orthorhombic PtNiS2 in #47, temperature: 300
functional: Boltzmann equation in PET-MAD, on a structure that the potential relaxed and DFT didn't
average phonon thermal conductivity at 300 K from Boltzmann transport with an ML potential: 44.90 W/mK
largest eigenvalue of the κ_l tensor at 300 K (MLIP + BTE): 58.27 W/mK
lattice thermal conductivity along the least conductive direction at 300 K (BTE, machine-learned potential): 33.96 W/mK
ratio of κ_L along the most conductive direction to that along the least conductive at 300 K (Boltzmann transport, ML interatomic potential): 1.72
MLIP-BTE average κ_lat at 300 K with no isotope scattering: 46.81 W/mK
MLIP-predicted mean relative line width of the phonon modes at 300 K from the Peierls-Boltzmann equation: 0.42 %

rhombohedral InBi2K3S6 in #160
functional: r2SCAN+rVV10
D_calc: 4.30 g cm⁻³
decomposition energy (negative if stable): 98 meV/atom
cohesive energy of the solid: 3.34 eV atom⁻¹